When an In atom (neighbours O at 2.08, 2.08, 2.09, 2.17 and 2.19 Å; nearest metal Ga at 3.23 Å; 5.86 Å from the defect) at an O vacancy holding one H (charge 0; as H on metal; the missing O was bonded to 1 In and 2 Ga; nearest metals Ga at 1.8 Å, In at 2.1 Å, Ga at 2.7 Å, Ga at 3.5 Å and Ga at 3.6 Å) in amorphous In-Ga oxide (In:Ga = 1:5) is calculated with HSE06 on r2SCAN geometries (remark: not checked against measurements; a learned potential made the glass; it may ionize in a larger cell; this method's Ga and In couplings were 30 to 70% too small in two measured radicals; the isotropic part lacks core polarization; this form is never the stable one in HSE06), the isotropic hyperfine constant A_iso of ¹¹⁵In is 173 MHz, the principal hyperfine parameter Aii of ¹¹⁵In (smallest in magnitude) is 171 MHz, the ¹¹⁵In hyperfine coupling tensor principal component (intermediate in magnitude) is 171 MHz and the strongest principal hyperfine coupling to the indium-115 nucleus is 176 MHz. We ran LAK on r2SCAN geometries on an In atom (neighbours O at 2.07, 2.09, 2.13, 2.13, 2.21 and 2.53 Å; nearest metal Ga at 3.01 Å; 3.4 Å from the defect) at an O vacancy (charge +1; the missing O was bonded to 3 Ga; nearest metals Ga at 1.9 Å, Ga at 2.0 Å, Ga at 2.5 Å, In at 3.2 Å and Ga at 3.3 Å) in indium gallium oxide (amorphous, 1 In per 2 Ga) (remark: not checked against measurements; a learned potential made the glass; it may ionize in a larger cell; the isotropic part lacks core polarization; this form is never the stable one in HSE06) and found that its isotropic hyperfine constant A_iso of ¹¹⁵In is 81.0 MHz, its principal hyperfine parameter Aii of ¹¹⁵In (smallest in magnitude) is 80.0 MHz, its ¹¹⁵In hyperfine coupling tensor principal component (intermediate in magnitude) is 80.0 MHz and its strongest principal hyperfine coupling to the indium-115 nucleus is 84.0 MHz. We ran r2SCAN meta-GGA on an In atom (neighbours O at 2.11, 2.13, 2.15, 2.21, 2.22 and 2.37 Å; nearest metal Ga at 3.05 Å; 4.21 Å from the defect) at interstitial H (charge 0; as H on metal; nearest metals Zn at 1.7 Å, Ga at 2.5 Å, In at 2.8 Å, Ga at 2.9 Å and In at 2.9 Å) in In-Ga-Zn oxide (amorphous, 3:2:1 metal atomic ratio) (remark: a learned potential made the glass; this method's Ga and In couplings were 30 to 70% too small in two measured radicals; the isotropic part lacks core polarization; this form is never the stable one in HSE06) and found that its isotropic hyperfine constant A_iso of ¹¹⁵In is -56.2 MHz, its principal hyperfine parameter Aii of ¹¹⁵In (smallest in magnitude) is -54.4 MHz, its ¹¹⁵In hyperfine coupling tensor principal component (intermediate in magnitude) is -56.8 MHz and its strongest principal hyperfine coupling to the indium-115 nucleus is -57.6 MHz. When an In atom (neighbours O at 2.18, 2.19, 2.20, 2.21, 2.24 and 2.31 Å; nearest metal In at 3.27 Å; 4.57 Å from the defect) at an O vacancy holding two H (charge +1; as one H on metal and a hydroxyl; the missing O was bonded to 2 Ga and 2 Zn; nearest metals Zn at 1.7 Å, Ga at 1.9 Å, Ga at 2.3 Å, Zn at 2.5 Å and Ga at 3.4 Å) in In-Ga-Zn oxide (amorphous, 1:3:2 metal atomic ratio) is calculated with LAK on r2SCAN geometries (remark: not checked against measurements; a learned potential made the glass; it may ionize in a larger cell; the isotropic part lacks core polarization; this form is never the stable one in HSE06), the isotropic hyperfine constant A_iso of ¹¹⁵In is 245 MHz, the principal hyperfine parameter Aii of ¹¹⁵In (smallest in magnitude) is 241 MHz, the ¹¹⁵In hyperfine coupling tensor principal component (intermediate in magnitude) is 242 MHz and the strongest principal hyperfine coupling to the indium-115 nucleus is 252 MHz. When an In atom (neighbours O at 2.04, 2.09, 2.11, 2.28 and 2.45 Å; nearest metal Ga at 2.90 Å; 3.59 Å from the defect) at an O vacancy (charge +1; the missing O was bonded to 1 In, 1 Ga and 1 Zn; nearest metals Ga at 2.1 Å, In at 2.1 Å, Zn at 2.5 Å, Zn at 3.2 Å and Ga at 3.4 Å) in In-Ga-Zn oxide (amorphous, 1:3:6 metal atomic ratio) is calculated with r2SCAN meta-GGA (remark: not checked against measurements; a learned potential made the glass; this method's Ga and In couplings were 30 to 70% too small in two measured radicals; the isotropic part lacks core polarization; this form is never the stable one in HSE06), the isotropic hyperfine constant A_iso of ¹¹⁵In is 63.2 MHz, the principal hyperfine parameter Aii of ¹¹⁵In (smallest in magnitude) is 62.2 MHz, the ¹¹⁵In hyperfine coupling tensor principal component (intermediate in magnitude) is 62.4 MHz and the strongest principal hyperfine coupling to the indium-115 nucleus is 64.9 MHz. When an In atom (neighbours O at 2.21, 2.27, 2.27, 2.29, 2.30, 2.33 and 2.34 Å; nearest metal Zn at 2.93 Å; 4.65 Å from the defect) at an O vacancy (charge +1; the missing O was bonded to 1 In and 3 Zn; nearest metals In at 1.7 Å, Zn at 2.2 Å, Zn at 2.4 Å, Zn at 2.9 Å and Zn at 3.3 Å) in indium zinc oxide (amorphous, 1 In per 1 Zn) is calculated with HSE06 on r2SCAN geometries (remark: not checked against measurements; a learned potential made the glass; it may ionize in a larger cell; this method's Ga and In couplings were 30 to 70% too small in two measured radicals; the isotropic part lacks core polarization; this form is never the stable one in HSE06), the isotropic hyperfine constant A_iso of ¹¹⁵In is 64.6 MHz, the principal hyperfine parameter Aii of ¹¹⁵In (smallest in magnitude) is 63.7 MHz, the ¹¹⁵In hyperfine coupling tensor principal component (intermediate in magnitude) is 64.0 MHz and the strongest principal hyperfine coupling to the indium-115 nucleus is 66.2 MHz. We ran HSE06 on r2SCAN geometries on an In atom (neighbours O at 2.05, 2.07, 2.13, 2.15 and 2.20 Å; nearest metal Zn at 3.03 Å; 4.75 Å from the defect) at an O vacancy (charge +1; the missing O was bonded to 2 In and 2 Zn; nearest metals In at 2.1 Å, Zn at 2.4 Å, In at 2.4 Å, Zn at 2.8 Å and Zn at 3.8 Å) in a-InGaZnO4 (remark: not checked against measurements; a learned potential made the glass; it may ionize in a larger cell; this method's Ga and In couplings were 30 to 70% too small in two measured radicals; the isotropic part lacks core polarization; this form is never the stable one in HSE06) and found that its isotropic hyperfine constant A_iso of ¹¹⁵In is 202 MHz, its principal hyperfine parameter Aii of ¹¹⁵In (smallest in magnitude) is 201 MHz, its ¹¹⁵In hyperfine coupling tensor principal component (intermediate in magnitude) is 202 MHz and its strongest principal hyperfine coupling to the indium-115 nucleus is 205 MHz. When an In atom (neighbours O at 2.10, 2.13, 2.19, 2.20, 2.27 and 2.37 Å; nearest metal In at 3.06 Å; 5.25 Å from the defect) at an O vacancy (charge +1; the missing O was bonded to 2 In and 1 Zn; nearest metals In at 2.1 Å, In at 2.3 Å, Zn at 2.3 Å, In at 3.0 Å and In at 3.2 Å) in In-Ga-Zn oxide (amorphous, 2:1:3 metal atomic ratio) is calculated with r2SCAN meta-GGA (remark: not checked against measurements; a learned potential made the glass; this method's Ga and In couplings were 30 to 70% too small in two measured radicals; the isotropic part lacks core polarization; this form is never the stable one in HSE06), the isotropic hyperfine constant A_iso of ¹¹⁵In is 98.0 MHz, the principal hyperfine parameter Aii of ¹¹⁵In (smallest in magnitude) is 94.0 MHz, the ¹¹⁵In hyperfine coupling tensor principal component (intermediate in magnitude) is 94.0 MHz and the strongest principal hyperfine coupling to the indium-115 nucleus is 105 MHz. We ran LAK on r2SCAN geometries on an In atom (neighbours O at 2.08, 2.10, 2.17, 2.17 and 2.25 Å; nearest metal In at 2.98 Å; 2.09 Å from the defect) at an O vacancy (charge +1; the missing O was bonded to 2 In and 1 Ga; nearest metals In at 1.9 Å, In at 2.1 Å, Ga at 2.3 Å, In at 3.3 Å and In at 3.7 Å) in In-Ga-Zn oxide (amorphous, 3:1:2 metal atomic ratio) (remark: not checked against measurements; a learned potential made the glass; it may ionize in a larger cell; the isotropic part lacks core polarization; this form is never the stable one in HSE06) and found that its isotropic hyperfine constant A_iso of ¹¹⁵In is 952 MHz, its principal hyperfine parameter Aii of ¹¹⁵In (smallest in magnitude) is 899 MHz, its ¹¹⁵In hyperfine coupling tensor principal component (intermediate in magnitude) is 901 MHz and its strongest principal hyperfine coupling to the indium-115 nucleus is 1055 MHz. We ran r2SCAN meta-GGA on an In atom (neighbours O at 2.08, 2.13, 2.13, 2.18, 2.25 and 2.49 Å; nearest metal Zn at 3.09 Å; 5.25 Å from the defect) at an O vacancy (charge +1; the missing O was bonded to 1 In and 2 Zn; nearest metals Zn at 1.8 Å, In at 2.1 Å, Zn at 2.5 Å, In at 3.5 Å and In at 3.5 Å) in indium zinc oxide (amorphous, 2 In per 1 Zn) (remark: not checked against measurements; a learned potential made the glass; this method's Ga and In couplings were 30 to 70% too small in two measured radicals; the isotropic part lacks core polarization; this form is never the stable one in HSE06) and found that its isotropic hyperfine constant A_iso of ¹¹⁵In is 36.6 MHz, its principal hyperfine parameter Aii of ¹¹⁵In (smallest in magnitude) is 35.2 MHz, its ¹¹⁵In hyperfine coupling tensor principal component (intermediate in magnitude) is 35.4 MHz and its strongest principal hyperfine coupling to the indium-115 nucleus is 39.1 MHz. We ran HSE06 on r2SCAN geometries on an In atom (neighbours O at 2.03, 2.03, 2.15 and 2.24 Å; nearest metal Zn at 3.01 Å; 2.07 Å from the defect) at an O vacancy (charge +1; the missing O was bonded to 1 In, 1 Ga and 1 Zn; nearest metals Ga at 1.7 Å, Zn at 2.0 Å, In at 2.1 Å, In at 3.3 Å and Zn at 3.4 Å) in In-Ga-Zn oxide (amorphous, 2:1:2 metal atomic ratio) (remark: not checked against measurements; a learned potential made the glass; the structure isn't a minimum in HSE06; this method's Ga and In couplings were 30 to 70% too small in two measured radicals; the isotropic part lacks core polarization; this form is never the stable one in HSE06) and found that its isotropic hyperfine constant A_iso of ¹¹⁵In is 209 MHz, its principal hyperfine parameter Aii of ¹¹⁵In (smallest in magnitude) is 174 MHz, its ¹¹⁵In hyperfine coupling tensor principal component (intermediate in magnitude) is 177 MHz and its strongest principal hyperfine coupling to the indium-115 nucleus is 277 MHz. We ran HSE06 on r2SCAN geometries on an In atom (neighbours O at 2.05, 2.06, 2.13, 2.24 and 2.55 Å; nearest metal In at 3.40 Å; 2.56 Å from the defect) at interstitial H (charge 0; as H on metal; nearest metals In at 2.2 Å, In at 2.6 Å, Ga at 2.6 Å, In at 2.7 Å and In at 3.0 Å) in In-Ga-Zn oxide (amorphous, 4:1:1 metal atomic ratio) (remark: a learned potential made the glass; the structure isn't a minimum in HSE06; this method's Ga and In couplings were 30 to 70% too small in two measured radicals; the isotropic part lacks core polarization; this form is never the stable one in HSE06) and found that its isotropic hyperfine constant A_iso of ¹¹⁵In is -81.0 MHz, its principal hyperfine parameter Aii of ¹¹⁵In (smallest in magnitude) is -77.1 MHz, its ¹¹⁵In hyperfine coupling tensor principal component (intermediate in magnitude) is -82.8 MHz and its strongest principal hyperfine coupling to the indium-115 nucleus is -83.2 MHz. We ran r2SCAN meta-GGA on an In atom (neighbours O at 2.02, 2.06, 2.07 and 2.19 Å; nearest metal In at 3.14 Å; 4.83 Å from the defect) at an O vacancy (charge +1; the missing O was bonded to 1 In, 1 Ga and 1 Zn; nearest metals In at 1.5 Å, Zn at 2.1 Å, Zn at 2.8 Å, Ga at 3.2 Å and Ga at 3.4 Å) in amorphous In-Ga-Zn oxide (In:Ga:Zn = 4:2:3) (remark: not checked against measurements; a learned potential made the glass; this method's Ga and In couplings were 30 to 70% too small in two measured radicals; the isotropic part lacks core polarization; this form is never the stable one in HSE06) and found that its isotropic hyperfine constant A_iso of ¹¹⁵In is 131 MHz, its principal hyperfine parameter Aii of ¹¹⁵In (smallest in magnitude) is 127 MHz, its ¹¹⁵In hyperfine coupling tensor principal component (intermediate in magnitude) is 128 MHz and its strongest principal hyperfine coupling to the indium-115 nucleus is 139 MHz. We ran HSE06 on r2SCAN geometries on an In atom (neighbours O at 2.09, 2.10, 2.11, 2.13, 2.23 and 2.31 Å; nearest metal Ga at 2.99 Å; 2.71 Å from the defect) at interstitial H (charge 0; as H on metal; nearest metals Ga at 1.9 Å, Ga at 2.5 Å, In at 2.7 Å, Ga at 2.7 Å and In at 2.7 Å) in indium gallium oxide (amorphous, 1 In per 1 Ga) (remark: a learned potential made the glass; this method's Ga and In couplings were 30 to 70% too small in two measured radicals; the isotropic part lacks core polarization; this form is never the stable one in HSE06) and found that its isotropic hyperfine constant A_iso of ¹¹⁵In is -58.2 MHz, its principal hyperfine parameter Aii of ¹¹⁵In (smallest in magnitude) is -56.5 MHz, its ¹¹⁵In hyperfine coupling tensor principal component (intermediate in magnitude) is -57.2 MHz and its strongest principal hyperfine coupling to the indium-115 nucleus is -61.0 MHz. When an In atom (neighbours O at 2.10, 2.13, 2.15, 2.16 and 2.18 Å; nearest metal Ga at 2.99 Å; 3.16 Å from the defect) at interstitial H (charge 0; as H on metal; nearest metals Zn at 1.7 Å, Zn at 1.7 Å, Ga at 2.7 Å, Zn at 3.1 Å and In at 3.2 Å) in In-Ga-Zn oxide (amorphous, 1:1:2 metal atomic ratio) is calculated with HSE06 on r2SCAN geometries (remark: a learned potential made the glass; the structure isn't a minimum in HSE06; this method's Ga and In couplings were 30 to 70% too small in two measured radicals; the isotropic part lacks core polarization; this form is never the stable one in HSE06), the isotropic hyperfine constant A_iso of ¹¹⁵In is -53.7 MHz, the principal hyperfine parameter Aii of ¹¹⁵In (smallest in magnitude) is -52.7 MHz, the ¹¹⁵In hyperfine coupling tensor principal component (intermediate in magnitude) is -53.7 MHz and the strongest principal hyperfine coupling to the indium-115 nucleus is -54.6 MHz. When an In atom (neighbours O at 2.10, 2.11, 2.11, 2.14 and 2.21 Å; nearest metal Ga at 3.06 Å; 2.36 Å from the defect) at an O vacancy (charge +1; the missing O was bonded to 4 In; nearest metals In at 2.1 Å, In at 2.2 Å, In at 2.4 Å, In at 2.5 Å and Ga at 3.4 Å) in amorphous In-Ga oxide (In:Ga = 2:1) is calculated with LAK on r2SCAN geometries (remark: not checked against measurements; a learned potential made the glass; it may ionize in a larger cell; the isotropic part lacks core polarization; this form is never the stable one in HSE06), the isotropic hyperfine constant A_iso of ¹¹⁵In is 344 MHz, the principal hyperfine parameter Aii of ¹¹⁵In (smallest in magnitude) is 332 MHz, the ¹¹⁵In hyperfine coupling tensor principal component (intermediate in magnitude) is 333 MHz and the strongest principal hyperfine coupling to the indium-115 nucleus is 367 MHz.